Computed values

Compound & Space group & Functional & Result \\
\hline
LaYMg$_{6}$ & #187 & r2SCAN & mean Bader charge (La) 0.59 e; mean Bader charge (Y) 1.08 e; mean Bader charge (Mg) -0.28 e \\
MnGeTeO$_{6}$ & #149 & r²SCAN+U & electrons per atom (filled shells, Te 5s) 0.7; band centre from the valence band top (filled shells, Te 5s) -10.47 eV; electrons per atom (filled shells, Te 5p) 1.3; band centre from the valence band top (filled shells, Te 5p) -6.22 eV; electrons per atom (filled shells, O 2p) 5.0; band centre from the valence band top (filled shells, O 2p) -3.50 eV \\
NaAgCaBr$_{4}$ & #74 & r²SCAN+rVV10 & electron density of states mass 0.33 m_e; effective density of conduction states at 300 K 4.9e+18 per cm³; distance to the next conduction band 0.99 eV; hole mass 2.1 m_e; hole density of states mass 2.6 m_e; effective density of valence states at 300 K 1.1e+20 per cm³ \\
Sr$_{2}$LuSbO$_{6}$ & #12 & r²SCAN shifted to the HSE06 gap & refractive index at 589 nm (along b) 1.91; refractive index at 589 nm (nearly perpendicular to the bc plane) 1.91; refractive index at 589 nm (at 4° from c) 1.93 \\